DFT results

Al-Sc compound Al2Sc (Fd-3m) / r²SCAN (remark: not checked against measurements) / bulk ballistic G/A along [10-1] (T = 300 K): 0.544 ×10¹⁵ S/m²